crystal & symmetry & theory & result \\
\hline
LiGe & P4/mmm, No. 123 & r2SCAN & spectral bandwidth of optical hyperbolicity 1.34 eV; CIELAB chroma 16; perceptual lightness L* 93; a* -3; colour coordinate b* 16; minimum plasma energy over polarizations 7.03 eV \\
Cs$_2$Au$_3$ & Immm, No. 71 & r²SCAN+rVV10 & spectral bandwidth of optical hyperbolicity 0.41 eV; CIELAB chroma 4; perceptual lightness L* 64; a* 4; colour coordinate b* -2; minimum plasma energy over polarizations 1.37 eV \\
LiPbSb & P4$_2$/mmc, No. 131 & r2SCAN & spectral bandwidth of optical hyperbolicity 0.00 eV; CIELAB chroma 0.00; perceptual lightness L* 95; a* 0.00; colour coordinate b* 0.00; solar-weighted absorptance of a planar surface 15 % \\
ordered Na$_3$Hg$_{0.5}$Cd$_{0.5}$ & Fm-3m, No. 225 & r2SCAN & spectral bandwidth of optical hyperbolicity 0.00 eV; CIELAB chroma 4; perceptual lightness L* 93; a* 3; colour coordinate b* 3; minimum plasma energy over polarizations 3.94 eV \\
Li$_2$Mg$_2$HgCd$_5$ & R-3m, No. 166 & r2SCAN & spectral bandwidth of optical hyperbolicity 0.00 eV; CIELAB chroma 3; perceptual lightness L* 91; a* -1; colour coordinate b* -2; minimum plasma energy over polarizations 6.55 eV \\
Lu$_2$Pt & Pnma, No. 62 & r²SCAN+rVV10 & spectral bandwidth of optical hyperbolicity 0.00 eV; CIELAB chroma 5; perceptual lightness L* 76; a* -3; colour coordinate b* 4; minimum plasma energy over polarizations 1.77 eV \\
YPdGa$_2$ & Cmcm, No. 63 & r2SCAN & spectral bandwidth of optical hyperbolicity 0.00 eV; CIELAB chroma 4; perceptual lightness L* 77; a* 0.00; colour coordinate b* 4; minimum plasma energy over polarizations 4.29 eV \\
orthorhombic Cr$_2$B & - & r2SCAN & spectral bandwidth of optical hyperbolicity 0.00 eV; CIELAB chroma 1; perceptual lightness L* 80; a* 0.00; colour coordinate b* 0.00; solar-weighted absorptance of a planar surface 40 % \\
LiMgIn2 & I4/mmm & r2SCAN & spectral bandwidth of optical hyperbolicity 0.00 eV; CIELAB chroma 3; perceptual lightness L* 87; a* 3; colour coordinate b* 1; minimum plasma energy over polarizations 7.78 eV \\
NbSb$_2$S$_2$ & P-6m2, No. 187 & r2SCAN & spectral bandwidth of optical hyperbolicity 0.14 eV; CIELAB chroma 1; perceptual lightness L* 78; a* 1; colour coordinate b* 0.00; minimum plasma energy over polarizations 3.67 eV \\
SnSb & R3m & r²SCAN+rVV10 & spectral bandwidth of optical hyperbolicity 0.00 eV; CIELAB chroma 0.00; perceptual lightness L* 95; a* 0.00; colour coordinate b* 0.00; minimum plasma energy over polarizations 6.82 eV \\
1T-TaS$_2$ & P-3m1, No. 164 & r2SCAN & spectral bandwidth of optical hyperbolicity 0.29 eV; CIELAB chroma 22; perceptual lightness L* 71; a* -3; colour coordinate b* 21; minimum plasma energy over polarizations 2.17 eV \\